Simulation summary

Ba2HgIn [Immm] by HSE06 → near-Fermi-level density of states (DOS, window half-width ≈ 0.4 eV) 0.677 states/eV per atom
β-Al2TiO5 [Cmcm], Cr substituting for Al, 12.5% Cr by PBEsol → total spin moment per cell 3 μ_B, highest spin moment of any atom 2.342 μ_B
MgZnBi, neutral Mg-on-Zn antisite defect in a sheet, supercell of 24 atoms by r2SCAN → distance between the outermost atomic planes 4.731 Å, maximum host-atom displacement Δr_max 0.551 Å
CdI2-type nickel(IV) oxide, Te incorporated on the Ni sublattice, 1/9 substitution by r2SCAN+D3(BJ) → unit-cell edge length a 2.830 Å, average nearest-neighbor distance at the 6-coordinate dopant site 1.935 Å
Hf4Ir3Cu [Pmm2], Mn incorporated on the Cu sublattice, 1/4 substitution by r2SCAN+rVV10 → near-Fermi-level density of states (DOS, window half-width ≈ 0.4 eV) 0.623 states/eV per atom
Sc3Pt7Si4 [P-1], neutral Sc-on-Pt antisite (next to 2 Si), 28-atom cell by r2SCAN → near-Fermi-level density of states (DOS, window half-width ≈ 0.4 eV) 0.445 states/eV per atom
Ta5Rh4Pd [P4/mmm], (101) surface, 11.2 Å film by vdW-DF-C09 (remark: doubtful: it includes the strain energy of another functional's geometry) → γ_surf 3.18 J m⁻²
Y3GaSi3 [Imm2], neutral Ga-on-Si antisite (3-fold site), 35-atom cell, from the pure elements by HSE06 (remark: doubtful: it includes the strain energy of another functional's geometry) → formation enthalpy -0.14 eV
Ti2Te3 [C2/m], (100) surface, 6.0 Å thick film by HSE06 → computed lowest direct bandgap 0.485 eV
Zr6PdIn [I4/mmm], (100) surface, 6.6 Å thick film by r2SCAN → mean distance to the closest neighbouring atom 2.964 Å, extent of the slab's atomic coordinates along the surface normal 4.594 Å, minimum nearest-neighbour distance 2.798 Å
Y3Ag3Al8 [C2/m], Zn incorporated on the Al sublattice (5-fold site), 1/16 substitution by PBEsol → energy of substitution -0.15 eV
La2Cu5Au [Amm2] by r2SCAN → near-Fermi-level density of states (DOS, window half-width ≈ 0.4 eV) 0.535 states/eV per atom, G_VRH 22.86 GPa, Hill Young's modulus EH 62.50 GPa, mixing energy relative to LaAu3 and LaCu3 in the P63/mmc structure -9.217 meV atom⁻¹, VRH Poisson's ratio 0.367, longitudinal wave velocity of the polycrystalline aggregate 3.594 km/s
V2Ru [Cmcm], (001) surface, 10.5 Å thick film by SevenNet-0 (machine-learned potential) → γ_surf 2.28 J m⁻²
HfZrTi2N4 [P4mm], (110) surface, 8.8 Å film by HSE06 → near-Fermi-level density of states (DOS, window half-width ≈ 0.2 eV) 0.310 states/eV per atom
In3Al2P3Sb2 [Cm] by vdW-DF2 (remark: doubtful: it includes the strain energy of another functional's geometry) → ΔHf -0.28 eV per atom
Sc2InS [R-3m], (11-20) surface, 5.3 Å thick film by HISS → near-Fermi-level density of states (DOS, window half-width ≈ 0.2 eV) 0.528 states/eV per atom
Ni31Si12 [P321] by LDA (VWN) → near-Fermi-level density of states (DOS, window half-width ≈ 0.4 eV) 0.681 states/eV per atom
Ba2CuBiO6 [I4/mmm] by revTPSS → computed HOMO-LUMO energy gap ΔEHL 0.000 eV
YTaGe [I4/mmm], neutral interstitial Ta, supercell of 30 atoms by v2-sregTM → near-Fermi-level density of states (DOS, window half-width ≈ 0.4 eV) 0.695 states/eV per atom
Ba6Sn3Al2In [Cm] by vdW-DF (remark: doubtful: it includes the strain energy of another functional's geometry) → mixing energy relative to Ba2SnAl and Ba2SnIn in the R3m structure 0.907 meV atom⁻¹
silicon(IV) oxide [C2/m], Mg incorporated on the Si sublattice (site 1 of 2), 1/12 substitution by LDA → total spin moment per cell 2.001 μ_B, highest spin moment of any atom 0.225 μ_B
silver orthosilicate [P42/n], In incorporated on the Si sublattice, 1/4 substitution by MGGAC → computed largest spacing between adjacent energy levels near the Fermi level 0.929 eV, computed HOMO-LUMO energy gap ΔEHL 0.000 eV
Ag2AuIn [P3m1], (11-20) surface, 4.5 Å thick film by r2SCAN → γ_surf 0.76 J m⁻²
Tl2SeCl2Br4 [I4/m] by r2SCAN (remark: doubtful) → directionally averaged hole effective mass (harmonic mean) 1.073 m_e
BaCu2Te2 [Pnma], (010) surface, 6.6 Å film by BEEF-vdW → computed lowest direct bandgap 0.838 eV
zirconium monogermanide [Cmcm], (010) surface, 20.1 Å thick film by r2SCAN → mean distance to the closest neighbouring atom 2.725 Å, extent of the slab's atomic coordinates along the surface normal 17.90 Å, minimum nearest-neighbour distance 2.665 Å
ScAl2 [P6/mmm], (11-20) surface, 13.4 Å film by HSE06 → near-Fermi-level density of states (DOS, window half-width ≈ 0.2 eV) 0.365 states/eV per atom
TiVSn2S8 [P2/m], freestanding sheet, 1L by rVV10 → cleaving energy 0.40 J m⁻²
palladium(IV) fluoride [Fdd2], (100) surface, 6.9 Å thick film by HSE06 → conduction band minimum below the vacuum level 8.86 eV
ordered BaSe0.8Te0.2 [Immm] by PET-OMAD-S (machine-learned potential) → lowest zone-center optical phonon frequency (negative if imaginary) 41.14 cm^-1
Co2AgAl4 [R-3m] by PBEsol → V/N 13.8 Å³ per atom
ordered AlP0.5As0.5 [Pca21] by SCAN → electron effective mass 0.16 m_e